First-principles data

Calculations on the adsorbed product of the step O-Hf(NEt2)3* → O-Hf(NEt2)(NEtCHMe)* + HNEt2 (earlier: Hf(NEt2)4 binds at O-H and loses NEt2 as HNEt2) on (101)-oriented α-cristobalite SiO2 with a single-silanol surface concentration of 4.9 × 10¹⁴ cm⁻² (at a coverage of 0.61/nm²) with r2SCAN on r2SCAN+rVV10 geometries (remark: the product may have lower forms) yield an adsorbate-induced VL shift vs. the surface before adsorption of -0.10 eV.
Calculations on reacted SiMe3Cl (split into C3H9Si (on N) and Cl (on Hf)) on amine-functionalized monoclinic HfO2(001) bearing 3.8 bridging NH2 and 3.8 bridging OH groups per square nanometer (at a coverage of 0.95/nm²) with r2SCAN on r2SCAN+rVV10 geometries (remark: the surface is metastable, as it has a lower form; other products may be lower) yield an adsorbate-induced VL shift vs. the surface before adsorption of 0.14 eV.
Calculations on the adsorbed product of the step O-HfCl3* + H2O → O-HfCl2(OH)* + HCl (earlier: HfCl4 binds at O-H and loses Cl as HCl) on hydroxyl-terminated α-Al2O3(0001) at a bridging OH coverage of 15.3 nm⁻² (at a coverage of 0.73/nm²) with r2SCAN on r2SCAN+rVV10 geometries (remark: the product may have lower forms) yield an adsorbate-induced VL shift vs. the surface before adsorption of 1.09 eV.
Calculations on the adsorbed product of the step N-AlEt2* + NH3 → N-AlEt(NH2)* + C2H6 (earlier: AlEt3 monomer binds at N-H and loses Et as C2H6) on β-Si3N4(0001) with 6.0 NH2 and 6.0 NH per nm² (coverage 0.67 per nm²) with r2SCAN on r2SCAN+rVV10 geometries (remark: the product may have lower forms) yield an adsorbate-induced VL shift vs. the surface before adsorption of 0.30 eV.